First-principles data

compound	symmetry	system	method	remark	result
monoclinic Ag<sub>4</sub>Au<sub>3</sub>	C2/m	-	r2SCAN-L	-	density of states within about 0.2 eV of the Fermi energy 0.265 states/eV per atom
rhombohedral Ag<sub>3</sub>NO<sub>3</sub>Se	R3c	Ca<sub>Ag</sub> center, site fraction 1/12	r2SCAN+D3(BJ)-ATM+SOC	-	calculated width of the largest electronic gap close to E<sub>F</sub> 0.616 eV; calculated E<sub>LUMO</sub> − E<sub>HOMO</sub> 0.000 eV
rhombohedral AlBaZn<sub>2</sub>	R3m	(11-20) slab, 4.3 Å thick layer	vdW-DF-cx	-	specific surface energy 1.06 J/m²
tetragonal NbSc<sub>2</sub>Zn	P4/mmm	(110) slab, 8.7 Å thick layer	BLYP	-	calculated bandgap 0.00 eV
monoclinic ordered InP<sub>0.125</sub>As<sub>0.375</sub>Sb<sub>0.5</sub>	Pm	neutral V<sub>As</sub> center (site 3 of 3), 32-atom supercell, referenced to the pure elements	HSE06	doubtful: it includes the strain energy of another functional's geometry	defect formation energy 2.78 eV
U2N2S	P-3m1, #164	neutral vacancy on the N sublattice, 30-site supercell	PBEsol	-	density of states within about 0.4 eV of the Fermi energy 1.831 states/eV per atom; spin polarization near the Fermi level 44.41 %; total spin magnetic moment of the cell 16.21 μB; highest spin magnetic moment among all atomic sites 1.188 μB
tetragonal Au<sub>2</sub>Ga<sub>2</sub>Sr	P4/nmm	neutral C<sub>i</sub> center, simulation box of 30 atoms	HSE06	-	density of states within about 0.4 eV of the Fermi energy 0.329 states/eV per atom
monoclinic MnPSe<sub>4</sub>	C2/m	-	GAM	-	density of states within about 0.2 eV of the Fermi energy 0.352 states/eV per atom; spin polarization near the Fermi level 12.30 %; highest spin magnetic moment among all atomic sites 3.272 μB